Simulation summary

HISS predicts that the O-site N dopant in amorphous InGaZnO (In/Ga/Zn = 5/1/6) (original O-site coordination: 1 Ga + 2 In at 1.84, 2.06 and 2.16 Å, respectively) (remark: a learned potential made the glass; not checked against measurements, and a related check on crystals missed; a single hole may be bound too weakly; one site in one model) has an effective U of the defect of 0.71 eV.
DD-PBE0 predicts that molecular O2 at an interstitial site in a-Ga-Zn-O (Ga:Zn atomic ratio 1:1) (at a void-edge site hosting molecular O2 (S = 1) at q = 0, neither O coordinated to a metal) (remark: a learned potential made the glass; not checked against measurements, and a related check on crystals missed; one site in one model) has an effective U of the defect of 0.08 eV.
HSE06 (relaxed in HSE06) predicts that interstitial O in amorphous In-Ga oxide (In:Ga = 1:2) (at a site where it rests at charge 0 as a peroxide ion, with O bonded to Ga at 1.95 Å, In at 2.25 Å, and O bonded to Ga at 1.97 Å, In at 2.30 Å) (remark: a learned potential made the glass; not checked against measurements, and a related check on crystals missed; one site in one model; includes a lasting rearrangement of the glass; a lower form of another sort isn't counted) has an effective U of the defect of -0.91 eV.
hybrid DFT (HSE06) gives interstitial H near the interface of amorphous SiO2 on amorphous InGaZnO4 (0.9 Å into the amorphous InGaZnO4 from interface 1, bonded to 1 O at charge +1, bonded to 2 Ga at charge -1) (remark: one site in one model; this method missed its lab check) a U_eff = E(q+1) + E(q−1) − 2E(q) at q = 0 of -4.19 eV.